First-principles data

bare TiN(100) surface, one impact of a neutral 25 eV Ar atom, incident along the normal, on a line that passes 1.08 Å from N at the top and 1.12 Å from Ti 0.2 Å below the top, slab at 0 K, depths below the host's highest atom, negative above it by r2SCAN molecular dynamics (remark: one trajectory, not a mean) → distance from the impinging particle to its closest neighbor after 38.5 fs of simulation time 1.96 Å, distance from the impinging particle to its closest neighbor after 65.5 fs of simulation time 2.44 Å, distance from the impinging particle to its closest neighbor after 88 fs of simulation time 2.84 Å, distance from the impinging particle to its closest neighbor after 107.6 fs of simulation time 3.04 Å, distance from the impinging particle to its closest neighbor after 140.7 fs of simulation time 3.26 Å, distance from the impinging particle to its closest neighbor after 158.7 fs of simulation time 3.40 Å
diamond-cubic Ge (Fd-3m), Cd on Ge's site, at the measured lattice, charge 0, spin 1, about C3v symmetry, nucleus: Ge with 4 Ge at 2.45 to 2.46 Å, 3.94 Å from the atom with the most spin, mean of 6 alike by HSE06 (remark: probably depends on the cell's size; sensitive to the k-mesh; the isotropic part lacks core polarization) → germanium-73 hyperfine tensor eigenvalue closest to zero -0.09 MHz, intermediate-magnitude principal value of the ⁷³Ge hyperfine tensor -0.21 MHz, germanium-73 hyperfine interaction along the principal axis of strongest coupling -3.46 MHz
a-HfO<sub>2</sub>/a-InGaZn<sub>4</sub>O<sub>7</sub> stack, O atom (bonded to 2 Zn at 2.04 to 2.12 Å, 1 Hf at 2.06 Å and 1 In at 2.34 Å; 2.3 Å from the defect's centre; 1.0 Å into the amorphous InGaZn4O7 from the interface) at an O vacancy (charge 0; 0.6 Å into the amorphous InGaZn4O7 from the interface) in a stack by HSE06 (remark: one small model of the interface) → net charge on O from ground-state IAO population analysis -1.03 e
wurtzite GaN (P63mc), P on N's site next to a vacancy of N, charge +3, Cs symmetry, local vibrational mode: the highest of 3, in a phonon gap by r²SCAN (remark: its lab check passed, but had no case like this) → harmonic frequency 513 cm-1
(001)-oriented tetragonal P4mm BaTiO<sub>3</sub> sandwiched between SrO-terminated SrRuO<sub>3</sub>(001) (bottom) and Pd(001) (top), with the electrodes shorted, 17 cation planes thick, ending in TiO2, cubic perovskite SrRuO3 and fcc Pd strained to fit the film, abrupt single-domain model, polarized away from the top interface, at the interface that the polarization points toward by r2SCAN+rVV10 (remark: not checked against measurements) → interfacial separation (outermost film cations to first electrode plane) 1.87 Å, electrode rumpling (first atomic layer) 0.11 Å, σ<sub>Bader</sub> (electrode half next to the interface) 0.55 e/nm², average Bader charge of the film's outermost O atoms -1.32 e, maximum protrusion of film oxygen beyond the film's outermost cations -0.09 Å
surface-hydroxylated α-Al<sub>2</sub>O<sub>3</sub>(0001) with bridge-bonded OH at an areal density of 15.3 nm⁻², band of the C-C stretch of CH bonded to two C and Ru (mixed with the bend of CH bonded to two C and Ru; scissor of CH2 bonded to two C; one mode per cell) at the reacting site after the step Ru(chd)(CO)3 → Ru(chd)(CO)2* + CO (chd = 1,3-cyclohexadiene), 1.4 nm² cell by PBEsol (remark: not checked against measurements; the product may have lower forms) → IR intensity per cell with the field normal to the surface 1.8 km/mol
lithium and silicon co-doped GaN, hexagonal BN-like polymorph with planarity enforced, 12.5% and 25% of cation sites respectively, stress-free, one quasi-random Ga30Si12Li6N48 cell by HSE06 on r2SCAN+rVV10 geometries (remark: this method missed its lab check) → calculated band gap (counting any defect levels) 2.8 eV
bulk fcc Cu without defects, pulled normal to (410) at 0 K with the lateral lattice held and no shear, in its smallest cell, which allows no slip, tension positive by r²SCAN → normal stress under 0% tensile strain 0.0 GPa, normal stress under 3% tensile strain 5.5 GPa, normal stress under 6% tensile strain 10.2 GPa, normal stress under 9% tensile strain 14.1 GPa, normal stress under 12% tensile strain 17.2 GPa, normal stress under 15% tensile strain 19.7 GPa
the gas-phase protolysis NbCl5 + CH3C(O)OH → Nb(CH3C(O)O)Cl4 + HCl by ωB97X-D3(BJ) → d(Nb-Cl) for the reacting bond of reactant 1 2.30 Å, Nb-Cl Mayer BO (reacting bond, reactant 1) 1.13, Hirshfeld atomic charge on niobium in reactant 1 0.74 e, r(H-O) for the reacting bond of reactant 2 0.97 Å, BO_Mayer(H–O) of the reacting bond in reactant 2 0.95
hydroxylated hexagonal La2O3(0001), with 10.0 OH per nm², reaction O-H* + MoO2Cl2 → O-MoO2Cl* + HCl (first ligand exchange), 1.20 nm² cell by HSE06-D3(BJ)//r2SCAN+rVV10 (remark: r2SCAN+rVV10 missed its lab check on barriers; a higher saddle may lie on the way; a lower path may exist; the saddle covers only a later part of the step; the saddle covers only part of the step; the saddle may be that of another motion) → reverse barrier from an intermediate 0.03 eV
wurtzite ZnO (P63mc), F on O's site next to a vacancy of Zn, net spin 2 μB at charge +1 and 1 μB at charge 0 by HISS (remark: such values missed their lab check) → lattice relaxation energy in charge state +1, starting from the relaxed structure of charge state 0 0.93 eV, Huang–Rhys factor on the q = +1 potential energy surface, starting from the q = 0 structure 30, effective phonon energy ħΩ in charge state +1, along the +1/0 configuration coordinate 27 meV, lattice relaxation energy in charge state 0, starting from the relaxed structure of charge state +1 1.09 eV, Huang–Rhys factor on the q = 0 potential energy surface, starting from the q = +1 structure 30, effective phonon energy ħΩ in charge state 0, along the +1/0 configuration coordinate 32 meV
galena (PbS) (Fm-3m), Be on Pb's site by HSE06 (remark: this method missed its lab check) → single stable charge state of the dopant 0.00 e
ferroelectric Pca2_1 HfO<sub>2</sub>(001) film sandwiched between Ti-terminated TiN(111) electrodes under short-circuit conditions, 8 cation planes thick, rock-salt TiN strained to fit the film, abrupt single-domain model, polarization counted from cubic fluorite, with 1/2 O removed and 1/2 N added for each outermost cation at its top interface, at the top electrode by PBEsol with a finer k-mesh on r2SCAN+rVV10 geometries (remark: the same calculation in r2SCAN+rVV10 missed its lab check; a band edge is near the Fermi level in r2SCAN+rVV10, so carriers may spill into the film; electrons in the film probably pin an interface's barrier; includes any change in the interface's bonding) → ΔΦ<sub>B</sub> for electrons (P away from electrode − P toward electrode) 1.08 eV
the reaction RuH2(PF3)2* → RuH2(PF3)* + PF3* on Al/Ru-terminated RuAl(110) by harmonic transition-state theory on optB88-vdW//rev-vdW-DF2 (remark: the same calculation in rev-vdW-DF2 missed its lab check on barriers; a ligand is bound by another atom than usual) → base-10 logarithm of the per-site reverse rate constant in s⁻¹ at 300 °C and unit coverages 8.7
reaction RuCl4* + Si* → RuCl3* + SiCl* on Ru/Si-terminated CsCl-type RuSi(110) precovered with 14.4 Si per nm², 0.97 nm² cell by RPBE//rev-vdW-DF2 (remark: this method puts whole depositions too far uphill; the surface itself rearranges; an adsorbed state may be short-lived; the layer rearranges into a higher form than its reference, and a lower one may exist) → ΔE of reaction with adsorbates at infinite separation -1.92 eV
NF<sub>3</sub> on Si(100)-(2×1) with each dimer atom capped by a single F, coverage 0.85 per nm², intact by RPBE-D3//r2SCAN+rVV10 (remark: not checked against measurements; at best metastable, as a reacted form is lower in r2SCAN+rVV10) → electronic adsorption energy ΔE<sub>ads</sub>, exothermic negative -0.04 eV
SiO<sub>2</sub>(101) (α-cristobalite, 4.9 single silanols/nm²), band of the O-H stretch of OH bonded to Sn (one mode per cell) at the reacting site after the step Sn-O-H* + HfCl4 → Sn-O-HfCl3* + HCl (earlier: SnCl4 binds at O-H and loses Cl as HCl, then H2O replaces the grafted group's Cl with OH, releasing HCl (three times)), 1.6 nm² cell by r2SCAN+rVV10 (remark: not checked against measurements; the product may have lower forms) → IR intensity per cell with the field normal to the surface 4.7 km/mol
monoclinic hafnia (#14), V<sub>O</sub>–W<sub>Hf</sub> pair, on the O site with 4 Hf neighbours at a mean 2.20 Å, net spin 2 μB at charge 0 and 3 μB at charge -1, in a metastable form at charge -1 by HISS (remark: the host also self-traps holes; such values missed their lab check) → photoluminescence linewidth at 0 K for recombination of a valence-band hole with the defect in charge state -1 0.47 eV
hydrolytic Si–O cleavage facilitated by aqueous H<sub>2</sub>PO<sub>4</sub>⁻ in a Si(OSiH<sub>3</sub>)<sub>3</sub>-OH cluster representing SiO<sub>2</sub>, 3 further explicit waters, etchant at 1 mol/L, associative path by ωB97M-V/C-PCM//B3LYP-D4 (remark: this method missed its lab check) → overall free-energy barrier ΔG‡ (25 °C, largest climb from the reactants or any earlier minimum) 52.3 kJ mol⁻¹, lg(k/s⁻¹) per bond from Eyring theory at 25 °C and c(etchant) = 1 mol/L 3.6
silicon carbide (#186), Cl on the C sublattice at the Si-terminated core of the Frank partial dislocation of vacancy character, 4H polytype, Burgers vector 1/4[0001], line along ⟨11-20⟩, fault plane (0001), lowest core structure found, one defect per 12.3 Å of line by r²SCAN → Cl nearest-neighbour distance at the dislocation core (q = +1) 2.20 Å, q_Löwdin(Cl) at the dislocation core, defect charge q = +1 0.07 e, distance of the lowest-energy site from the dislocation core centre, charge state +1 0.8 Å, percentage excess in Voronoi volume, in the pristine core, at its preferred site in charge state +1 8.6 %
dissociation of adsorbed CH<sub>3</sub>CHCH<sub>2</sub> into adsorbed CH<sub>2</sub>CHCH<sub>2</sub> and adsorbed H on the Si-terminated (011) surface of IrSi (b < a < c setting) precovered with 15.3 Si per nm², 1.57 nm² cell by harmonic transition-state theory on optB88-vdW//rev-vdW-DF2 (remark: the same calculation in rev-vdW-DF2 missed its lab check on clean surfaces' barriers; the barrier may be too high, as the path starts above the reactants' lowest state; the layer is metastable) → log10 of the fraction of gas-phase collisions with the surface that lead to reaction at 300 °C -2.0
ZnInGaO4 (R3m), V on Zn's site, ordered model, charge +3, no free-carrier scattering, 1e20 defects/cm³ by PBEsol (partly with r2SCAN force constants) + T-matrix and Boltzmann transport (remark: the same calculation in r2SCAN missed its lab check on dopants that give free carriers; the defect's scattering is probably a little low; the real, disordered material conducts heat much less well) → average rate of phonon scattering by defects at 0.5 THz from bond-stiffness changes alone 0.058 ns⁻¹, average rate of phonon scattering by defects at 1 THz from bond-stiffness changes alone 1.4 ns⁻¹
single Ru adatom on the Ta_0.75Ge_0.25 top layer of Ta(110) by transition-state theory on RPBE with r2SCAN+rVV10's prefactor (remark: not checked against measurements; a lower route may have been missed; probably depends on the cell's size; the clean slab's structure differs between functionals; the added element's arrangement is assumed) → per-path rate constant for hopping in the lowest-barrier direction at 25 °C 1.4e-05 s⁻¹, per-path rate constant for hopping in the lowest-barrier direction at 100 °C 0.044 s⁻¹, per-path rate constant for hopping in the lowest-barrier direction at 250 °C 430 s⁻¹, per-path rate constant for hopping in the lowest-barrier direction at 400 °C 70000 s⁻¹
amorphous In-Ga-Zn oxide (In:Ga:Zn = 5:1:6), In atom (bonded to 5 O at 2.11 to 2.19 Å), defect-free, quenched sample 5 by r2SCAN with semicore states (remark: such values missed their lab check, which had only other elements; a learned potential made the glass) → QCC C_Q for In-115 203 MHz
amorphous Ga-Zn oxide (Ga:Zn = 1:2), Zn atom (bonded to 4 O; 2.46 Å from the defect) at an O vacancy (charge 0; the missing O was bonded to 1 Ga and 3 Zn; nearest metals Zn at 1.4 Å, Ga at 1.7 Å, Zn at 2.5 Å, Zn at 2.7 Å and Zn at 2.8 Å) by r²SCAN (remark: not checked against measurements; a learned potential made the glass; with the core hole its sign may differ) → ΔE<sub>B</sub>(Zn 1s, initial state) with respect to the pristine-film Zn average 0.46 eV, initial-state Zn 1s core-level shift (CLS) from the same atom's binding energy in the pristine structure 0.66 eV
amorphous In-Ga-Zn oxide (In:Ga:Zn = 3:1:2), O atom (neighbours Ga at 1.95 Å (which has 4 O), In at 2.15 Å (5 O), In at 2.17 Å (6 O), Zn at 2.28 Å (4 O); 2.02 Å from the defect) at an O vacancy holding one H (charge -1; as H on metal; the missing O was bonded to 1 In and 2 Zn; nearest metals Zn at 1.8 Å, Zn at 2.0 Å, In at 2.1 Å, In at 3.3 Å and Ga at 3.4 Å) by LAK ΔSCF on r2SCAN geometries (remark: not checked against measurements; a learned potential made the glass; it may ionize in a larger cell; metals trap two of the electrons, and in HSE06 such forms are almost never as stable as charge +1; without the cell's charged background, about 0.2 eV higher per unit of positive charge) → O 1s BE shift vs. mean O BE of the defect-free film -0.48 eV
the aqueous oxidation of the In-As bond of In(OH)2(H2O)-AsH2 (a cluster model of InAs) by H2O2, no further explicit waters, etchant at 1 mol/L, multistep oxidation by ωB97M-V/SMD//B3LYP-D4 (remark: this method missed its lab check; in ωB97M-V/SMD it lies below a neighboring minimum, so is no barrier from that side; includes the metal's uptake of water; the metal may hold too few waters) → free energy of the second transition state (2 hydrogen transfers) with respect to the isolated reactants at 25 °C -228.5 kJ mol⁻¹
wurtzite AlN (P63mc), B on Al's site next to Ga on Al's site, charge +1, C1 symmetry, local vibrational mode: the highest of 2 by RPBE at r2SCAN's lattice → harmonic frequency 969 cm-1
K_ad on free-standing ML GaSe by rev-vdW-DF2 (remark: depends on the cell's size; its spin or shape changed in this method; such values missed their lab check) → (0/-1) level relative to the valence band maximum 2.42 eV, (0/-1) level's depth below the conduction band minimum -0.55 eV, CTL (0/-1) w.r.t. vacuum -3.60 eV
clean rutile SnO<sub>2</sub>(110) surface, etch step *SnBr + HBr(g) → *SnBr-Br + H (on 1 O) (HBr splitting its H-Br bond; once the site has reacted with 1 HBr), 1.29 nm² cell by rev-vdW-DF2//r2SCAN+rVV10 (remark: not checked against measurements; a higher saddle may lie on the way; sensitive to the slab's thickness; the saddle covers only a later part of the step) → activation barrier relative to the adsorbed reactants 0.25 eV, ΔE‡ measured from the separated reactants -0.09 eV, effective activation energy E<sub>a</sub>,eff (greatest rise from any state to any later state) 0.25 eV
amorphous phase of Zr<sub>2</sub>Al<sub>2</sub>O<sub>7</sub>, reaction Zr-O + H2 → Zr-H + H-O of one molecule with one Zr-O bond, at one 2.23 Å bond picked for a low transition state, with the attacked Zr bonded to 7 O, and the leaving O to 3 Zr at angles of 87° and 146° to the bond by transition-state theory on r2SCAN+rVV10 (remark: not checked against measurements; a learned potential made the glass; other bonds change too; no tunnelling or back reaction) → lg A at 25 °C (prefactor A in s⁻¹, incl. ZPVE contribution) 13.8, lg A at 400 °C (prefactor A in s⁻¹, incl. ZPVE contribution) 13.3, lg A at 900 °C (prefactor A in s⁻¹, incl. ZPVE contribution) 13.0
O vacancy with added 2 F near the interface of SiO2 on the polar faces of 4H-SiC, 5.0 Å into the amorphous SiO2 from interface 1, the Si face, (0001), of 4H-SiC against SiO2 by HSE06 (remark: one site in one model; not checked against measurements) → passivation energy E<sub>pass</sub> vs. F<sub>2</sub> molecules at E<sub>F</sub> = E<sub>v</sub> + E<sub>g</sub>/2 of 4H-SiC (exothermic if negative) -9.72 eV, passivation reaction energy (negative if exothermic) from 2 HF, releasing H2 (Fermi level at mid-gap of 4H-SiC) -3.91 eV